* Cp2Ru on a clean Ru(0001) surface, coverage 0.99 per nm², intact: r2SCAN+rVV10 (remark: this method missed its lab check; partly dissociated, with a bond stretched by over 18%) adsorption energy, defined as E(adsorbate/surface) − E(surface) − E(free adsorbate) -2.86 eV